Simulation summary

According to r²SCAN, PdSe2 in Pnnm has a formation energy of -0.27 eV/atom.
According to r²SCAN, RbClF6 in R-3 has a formation energy of -1.28 eV/atom.
At the r²SCAN level, Mg30CdZnO32 in P4/mmm shows a formation energy of -2.86 eV/atom.
According to r²SCAN, YSb3O9 in Cmcm has a formation energy of -1.97 eV/atom.
At the r²SCAN level, Hf3Fe2Rh in P4/mmm shows a formation energy of -0.42 eV/atom.
According to r²SCAN, Y11Pt4Al9 in Cmmm has a formation energy of -0.79 eV/atom.
According to r²SCAN, PdPt2Au in R-3m has a formation energy of 0.00 eV/atom.
At the r²SCAN level, AgZn2 in Cmcm shows a formation energy of -0.04 eV/atom.
According to r2SCAN+U, Li3WO4 in P-1 has a formation energy of -2.27 eV/atom.
According to r²SCAN, Rb3Ta3O6(BO3)2 in P-62m has a formation energy of -2.85 eV/atom.
According to r2SCAN+rVV10, C7H8N2S in P21/c has a formation energy of -0.07 eV/atom.
At the r²SCAN level, Mg14InAl in P4/mmm shows a formation energy of -0.01 eV/atom.
According to r²SCAN, BiMgTi(PO4)3 in R3c has a formation energy of -2.47 eV/atom.
At the r2SCAN+rVV10 level, CsPuSeF2 in Cmcm shows a formation energy of -2.96 eV/atom.
At the r²SCAN level, K2Be5As4 in Cmcm shows a formation energy of -0.37 eV/atom.
At the r²SCAN level, HgMnGeS3 in Cmcm shows a formation energy of -0.44 eV/atom.